Computed values

r2SCAN+rVV10 gives PtLa4PS2 (P2/m) a number of 5d electrons per lanthanum atom in filled states of 2.0, a centroid of the occupied La 5d PDOS (EF = 0) of -2.89 eV, a number of 4f electrons per lanthanum atom in filled states of 0.2, a centroid of the occupied La 4f PDOS (EF = 0) of -2.67 eV, a number of 5d electrons per platinum atom in filled states of 8.9 and a centroid of the occupied Pt 5d PDOS (EF = 0) of -3.58 eV. r2SCAN+U gives Cs2KVF6 (R-3m) a number of 2p electrons per fluorine atom in filled states of 5.7 and an occupied F 2p band centre relative to the VBM of -4.43 eV. r2SCAN+rVV10 predicts that C11H17NO (C2) has a number of 2p electrons per nitrogen atom in filled states of 3.3 and an occupied N 2p band centre relative to the VBM of -3.84 eV. r²SCAN gives Nb3HfC4 (Cmmm) a number of 5d electrons per hafnium atom in filled states of 2.9, a number of 4d electrons per niobium atom in filled states of 3.8, a number of 2p electrons per carbon atom in filled states of 3.3 and a centroid of the occupied C 2p PDOS (EF = 0) of -4.24 eV. r²SCAN gives PtSi (P4/nmm) a number of 5d electrons per platinum atom in filled states of 8.9, a centroid of the occupied Pt 5d PDOS (EF = 0) of -5.14 eV, a number of 3p electrons per silicon atom in filled states of 2.7 and a centroid of the occupied Si 3p PDOS (EF = 0) of -5.62 eV. r²SCAN gives AuCa3Si2 (P2_1/c) a number of 5d electrons per gold atom in filled states of 9.7, a centroid of the occupied Au 5d PDOS (EF = 0) of -5.27 eV, a number of 3p electrons per silicon atom in filled states of 3.8 and a centroid of the occupied Si 3p PDOS (EF = 0) of -2.46 eV. r²SCAN predicts that Ni4SrBaGe2 (P-6m2) has a number of 4p electrons per germanium atom in filled states of 3.6 and a centroid of the occupied Ge 4p PDOS (EF = 0) of -3.38 eV. r²SCAN predicts that W2AgYO8 (P-1) has a number of 4d electrons per silver atom in filled states of 9.8, an occupied Ag 4d band centre relative to the VBM of -1.92 eV, a number of 4d electrons per yttrium atom in filled states of 1.0, an occupied Y 4d band centre relative to the VBM of -4.83 eV, a number of 5d electrons per tungsten atom in filled states of 3.1 and an occupied W 5d band centre relative to the VBM of -5.71 eV. r²SCAN predicts that KRhSe2O8 (R-3) has a number of 2p electrons per oxygen atom in filled states of 4.8 and an occupied O 2p band centre relative to the VBM of -3.72 eV. r2SCAN+rVV10 predicts that Mo2WTe2S4 (P3m1) has a number of 5d electrons per tungsten atom in filled states of 4.9, a number of 4d electrons per molybdenum atom in filled states of 5.3, a centroid of the occupied Mo 4d PDOS (EF = 0) of -3.41 eV, a number of 5s electrons per tellurium atom in filled states of 1.8, a centroid of the occupied Te 5s PDOS (EF = 0) of -11.67 eV and a number of 5p electrons per tellurium atom in filled states of 4.0. r²SCAN gives Ga4Cu4Sc3 (Immm) a number of 3d electrons per scandium atom in filled states of 1.8, a centroid of the occupied Sc 3d PDOS (EF = 0) of -1.71 eV, a number of 3d electrons per copper atom in filled states of 9.7, a centroid of the occupied Cu 3d PDOS (EF = 0) of -3.31 eV, a number of 4s electrons per gallium atom in filled states of 1.3 and a centroid of the occupied Ga 4s PDOS (EF = 0) of -6.63 eV. r2SCAN+rVV10 predicts that Ba2Au3ZnSb4 (P-4m2) has a number of 5p electrons per barium atom in filled states of 6.0, a centroid of the occupied Ba 5p PDOS (EF = 0) of -14.07 eV, a number of 5d electrons per gold atom in filled states of 9.7, a centroid of the occupied Au 5d PDOS (EF = 0) of -5.01 eV, a number of 3d electrons per zinc atom in filled states of 10 and a centroid of the occupied Zn 3d PDOS (EF = 0) of -7.75 eV. r2SCAN+U+rVV10 gives Cu2MoO7Se (P2_1/c) a number of 2p electrons per oxygen atom in filled states of 4.9 and an occupied O 2p band centre relative to the VBM of -3.05 eV. r²SCAN predicts that Pb(SCN)Cl (Pnma) has a number of 2p electrons per nitrogen atom in filled states of 3.7, an occupied N 2p band centre relative to the VBM of -3.35 eV, a number of 3p electrons per sulfur atom in filled states of 4.2, an occupied S 3p band centre relative to the VBM of -2.29 eV, a number of 3p electrons per chlorine atom in filled states of 5.5 and an occupied Cl 3p band centre relative to the VBM of -2.04 eV. r2SCAN+rVV10 predicts that EuRb2Cl4 (I4/mmm) has a number of 3p electrons per chlorine atom in filled states of 5.6 and an occupied Cl 3p band centre relative to the VBM of -5.35 eV. r²SCAN predicts that UCuAsN (P4/nmm) has a number of 4s electrons per arsenic atom in filled states of 1.5, a centroid of the occupied As 4s PDOS (EF = 0) of -11.46 eV, a number of 4p electrons per arsenic atom in filled states of 3.8, a centroid of the occupied As 4p PDOS (EF = 0) of -3.46 eV, a number of 2p electrons per nitrogen atom in filled states of 3.6 and a centroid of the occupied N 2p PDOS (EF = 0) of -4.04 eV. r²SCAN gives Ca2Ni4GaAs3 (P-4m2) a number of 3d electrons per nickel atom in filled states of 8.9, a centroid of the occupied Ni 3d PDOS (EF = 0) of -2.03 eV, a number of 4s electrons per gallium atom in filled states of 1.4, a centroid of the occupied Ga 4s PDOS (EF = 0) of -6.76 eV, a number of 4p electrons per gallium atom in filled states of 2.5 and a number of 4s electrons per arsenic atom in filled states of 1.7. r2SCAN+rVV10 gives C10H6F4O4 (P2_1/c) a number of 2p electrons per fluorine atom in filled states of 5.2 and an occupied F 2p band centre relative to the VBM of -5.85 eV. r²SCAN gives Zn7La (Immm) a number of 5d electrons per lanthanum atom in filled states of 3.0, a centroid of the occupied La 5d PDOS (EF = 0) of -1.97 eV, a number of 4f electrons per lanthanum atom in filled states of 0.2, a centroid of the occupied La 4f PDOS (EF = 0) of -1.35 eV, a number of 3d electrons per zinc atom in filled states of 10 and a centroid of the occupied Zn 3d PDOS (EF = 0) of -7.44 eV. r²SCAN predicts that AgCu3 (P2_1/m) has a number of 3d electrons per copper atom in filled states of 9.8, a centroid of the occupied Cu 3d PDOS (EF = 0) of -2.79 eV, a number of 4d electrons per silver atom in filled states of 9.8 and a centroid of the occupied Ag 4d PDOS (EF = 0) of -5.33 eV. r2SCAN+rVV10 predicts that (O2)Bi2F7 (C2/m) has a number of 2p electrons per fluorine atom in filled states of 5.6 and a centroid of the occupied F 2p PDOS (EF = 0) of -3.07 eV. r2SCAN+rVV10 gives C22H13IO2 (P-1) a number of 2p electrons per carbon atom in filled states of 2.7, an occupied C 2p band centre relative to the VBM of -4.90 eV, a number of 1s electrons per hydrogen atom in filled states of 0.7, an occupied H 1s band centre relative to the VBM of -5.87 eV, a number of 2p electrons per oxygen atom in filled states of 4.4 and an occupied O 2p band centre relative to the VBM of -4.33 eV. r²SCAN gives lithium cyanide (Pnma) a number of 2p electrons per carbon atom in filled states of 2.4, an occupied C 2p band centre relative to the VBM of -0.98 eV, a number of 2p electrons per nitrogen atom in filled states of 3.8 and an occupied N 2p band centre relative to the VBM of -1.78 eV. r²SCAN gives InPt2RhBa8 (P2/m) a number of 5s electrons per indium atom in filled states of 1.7, a centroid of the occupied In 5s PDOS (EF = 0) of -5.08 eV, a number of 5p electrons per indium atom in filled states of 3.1 and a centroid of the occupied In 5p PDOS (EF = 0) of -0.76 eV.